r2SCAN+rVV10 gives the 119Sn Mössbauer spectrum of Bi2Sn2S5 in P-3m1 a chemical isomer shift of tin relative to SnO2 or CaSnO3 of 3.84 mm/s, a Sn Mössbauer ΔEQ of 0.02 mm/s, a Vzz(Sn) of -0.21 ×10²¹ V/m² and an electric field gradient asymmetry η at the tin nucleus of 0.00.